DFT results

KNaTeO3 (P-3); r²SCAN; E_f: -1.59 eV/atom
SrGeIrO5 (C2/c); r²SCAN; E_f: -1.88 eV/atom
CrMn2GeN (I4/mcm); r²SCAN; E_f: -0.38 eV/atom
FrCr(CO3)2 (R-3); r2SCAN+U; E_f: -1.89 eV/atom
Ni4Zn3Al (P4/mmm); r²SCAN; E_f: -0.36 eV/atom
LaYAu4 (C2/m); r²SCAN; E_f: -0.86 eV/atom
Cu2PuCl8 (P-1); r2SCAN+rVV10; E_f: -1.35 eV/atom
Ba2VS4 (I4/mmm); r²SCAN; E_f: -1.82 eV/atom
C13H13F3O3S (Cc); r2SCAN+rVV10; E_f: -0.39 eV/atom
C20H26CuN4O8 (P-1); r2SCAN+rVV10; E_f: -0.28 eV/atom
RaCo2P2 (I4/mmm); r²SCAN; E_f: -0.78 eV/atom
Ag2SiTe4 (I-42m); r2SCAN+rVV10; E_f: 0.02 eV/atom